When the tetragonal IrZn$_8$ (1 0 0) surface (#139) (4.1 Å thick film) is calculated with HISS, the WF is 3.96 eV.
We ran mBEEF on the monoclinic Pt$_2$Pd$_3$Zn$_2$ (1 0 0) surface (#12) (4.4 Å thick film) and found that its WF is 4.84 eV.
When the tetragonal TiNbAu (1 0 0) surface (#129) (8.3 Å thick film) is calculated with r2SCAN+SOC, the WF is 3.78 eV.
We ran HSE06 on the (10-11) surface of Pd7Ag6 (R-3m) (4.4 Å film) and found that its WF is 4.47 eV.
We ran PBEsol on the hexagonal PdSn (10$\bar{1}$0) surface (#194) (7.1 Å thick film) and found that its WF is 4.27 eV.
We ran PBEsol on the monoclinic Ir$_2$Sn$_3$ (0 1 0) surface (#15) (9.0 Å thick film) and found that its WF is 4.31 eV.
When the (11-20) surface of Ba2AgCu (R3m) (6.9 Å film) is calculated with r2SCAN+SOC, the WF is 2.61 eV.
We ran PBEsol on the trigonal NiCu$_2$ (0001) surface (#164) (12.2 Å thick film) (remark: doubtful) and found that its WF is 5.05 eV.